First-principles data

orthorhombic Sc₃Cu₂Ga₃ in Cmcm, Ge_Ga (10-fold site), site fraction 1/18 | HSE06 (remark: doubtful: it includes the strain energy of another functional's geometry) | substitution energy -0.37 eV